InGa3Te2Se2 (P3m1) by PBE+D3(BJ) → length of lattice vector a 3.996 Å, unit cell dimension c 16.40 Å
Hf5NbC2N4 (P-3m1), Zr substituting for Hf (site 1 of 3), 6.67% Zr by GGA-PBEsol → length of lattice vector a 3.190 Å, unit cell dimension c 15.58 Å, average nearest-neighbor distance at the 6-coordinate dopant site 2.289 Å, lattice volume change on a per-atom basis 0.203 %
ordered Si1.5Ge1.5N4 (Pm, #6), In substituting for Ge (site 2 of 3), sublattice concentration 1/6 by GGA-PBEsol → length of lattice vector a 7.960 Å, b-axis lattice constant 3.024 Å, unit cell dimension c 7.863 Å, average nearest-neighbor distance at the 4-coordinate dopant site 2.023 Å, lattice volume change on a per-atom basis 3.287 %
thiospinel Co2NiS4, As substituting for S, 6.25% As doping by GGA-PBEsol → length of lattice vector a 9.217 Å, average nearest-neighbor distance at the 4-coordinate dopant site 2.337 Å, lattice volume change on a per-atom basis 0.683 %
ordered W0.5Mo0.5S0.5Se1.5 (P3m1, #156) by rev-vdW-DF2 → length of lattice vector a 3.269 Å, unit cell dimension c 12.87 Å
ordered Hg0.5Cd0.5Se0.5S0.5 (Pmm2, #25) by GGA-PBE → length of lattice vector a 4.319 Å, b-axis lattice constant 4.313 Å, unit cell dimension c 6.097 Å, density ρ 6.200 g cm⁻³, average nearest-neighbor distance 2.615 Å, mean bond length at the S site for 4-fold coordination 2.600 Å
LiCd (R-3m) by GGA-PBEsol → length of lattice vector a 3.000 Å, unit cell dimension c 14.37 Å
CoPd2NiGe4 (Pm), Ga substituting for Ge (site 1 of 4), 6.25% Ga by DFT-LDA → length of lattice vector a 5.516 Å, b-axis lattice constant 3.368 Å, unit cell dimension c 6.027 Å, average nearest-neighbor distance at the 8-coordinate dopant site 2.564 Å, lattice volume change on a per-atom basis -0.138 %
Sr3As2O8 (R-3m), Sn substituting for As, 1 in 4 by r²SCAN → length of lattice vector a 5.626 Å, unit cell dimension c 20.40 Å, average nearest-neighbor distance at the 4-coordinate dopant site 1.928 Å, lattice volume change on a per-atom basis 3.033 %
ordered CdS0.75Se0.25 (P3m1, #156) by r²SCAN → length of lattice vector a 4.210 Å, unit cell dimension c 13.71 Å
ScInO3 (R32) by GGA-PBEsol → length of lattice vector a 5.408 Å, unit cell dimension c 14.47 Å, density ρ 5.649 g cm⁻³, average nearest-neighbor distance 2.096 Å, mean bond length at the Sc site for 6-fold coordination 2.129 Å
GeSi5 (Imm2, #44) by GGA-PBE → length of lattice vector a 3.905 Å, b-axis lattice constant 11.71 Å, unit cell dimension c 5.517 Å, density ρ 2.806 g cm⁻³, average nearest-neighbor distance 2.377 Å, shortest distance between non-H atoms 2.369 Å
Al5As6Ga (Cm, #8), Pb substituting for Al (site 4 of 5), 6.67% Pb doping by r²SCAN → length of lattice vector a 14.98 Å, b-axis lattice constant 4.038 Å, unit cell dimension c 9.634 Å, average nearest-neighbor distance at the 4-coordinate dopant site 2.751 Å, lattice volume change on a per-atom basis 2.295 %
ThCN (C2/m), Zr substituting for Th, 1 in 8 by r²SCAN → length of lattice vector a 6.927 Å, b-axis lattice constant 3.921 Å, unit cell dimension c 7.239 Å, average nearest-neighbor distance at the 4-coordinate dopant site 2.216 Å, lattice volume change on a per-atom basis -3.231 %
Li2ClF (P4/mmm) by GGA-PBE → length of lattice vector a 3.374 Å, unit cell dimension c 4.640 Å, density ρ 2.149 g cm⁻³, average nearest-neighbor distance 2.320 Å, min. internuclear distance 2.320 Å
Hf3NbO8 (Pmm2) by GGA-PBE → length of lattice vector a 3.587 Å, b-axis lattice constant 7.162 Å, unit cell dimension c 5.199 Å